Computed values

ZrMoCN (space group P3m1); PET-MAD-S 1.6 (machine-learned potential); formation energy from the elements: -0.84 eV atom⁻¹
monoclinic CoPtNi₆Si₈ (space group Pm, No. 6); PET-OMat-S (machine-learned potential); formation energy from the elements: -0.51 eV atom⁻¹
monoclinic Hf₃Si₄Ge₇ (space group Cm, No. 8); LDA (remark: doubtful: it includes the strain energy of another functional's geometry); formation energy from the elements: -0.05 eV atom⁻¹
A15 Nb3Ge (space group Pm-3n); PBEsol; formation energy from the elements: -0.34 eV atom⁻¹
Cu2Ga2S3Se (space group C2); PBEsol; formation energy from the elements: -0.57 eV atom⁻¹
orthorhombic CoNi₃Ge₂Si₂ (space group Pmm2, No. 25); PBEsol; formation energy from the elements: -0.39 eV atom⁻¹
tetragonal Mn₃Co (space group P4/mmm, No. 123); PBE (remark: doubtful); formation energy from the elements: 0.04 eV atom⁻¹
tetragonal PdPtNi₆ (space group P4/mmm, No. 123); WC (remark: doubtful: it includes the strain energy of another functional's geometry); formation energy from the elements: 0.00 eV atom⁻¹
cubic CaNbO₃; PBEsol; formation energy from the elements: -2.83 eV atom⁻¹
rhombohedral CHf₃O₈ (space group R3m, No. 160); r2SCAN+D3(BJ)-ATM (remark: doubtful: it includes the strain energy of another functional's geometry); formation energy from the elements: -2.69 eV atom⁻¹
cubic Sr₂ZrGeO₆ (space group Fm3̄m, No. 225); r2SCAN; formation energy from the elements: -3.06 eV atom⁻¹
orthorhombic PtTiSi₂ (space group Pmn2₁, No. 31); PBEsol; formation energy from the elements: -0.66 eV atom⁻¹
CoSi (space group P63/mmc); SCAN (remark: doubtful: it includes the strain energy of another functional's geometry); formation energy from the elements: -0.25 eV atom⁻¹; vs observed: CoSi (FeSi type, P213): formation enthalpy -24 kcal/mol
trigonal ordered PbGe₂.₅Si₂.₅ (space group P3m1, No. 156); LDA (remark: doubtful: it includes the strain energy of another functional's geometry); formation energy from the elements: 0.19 eV atom⁻¹
trigonal WVSeTe₃ (space group P3m1, No. 156); PBE (remark: doubtful: it includes the strain energy of another functional's geometry); formation energy from the elements: -0.31 eV atom⁻¹
tetragonal Rb₂CaH₂Cl₂ (space group P4/mmm, No. 123); r2SCAN+rVV10; formation energy from the elements: -1.48 eV atom⁻¹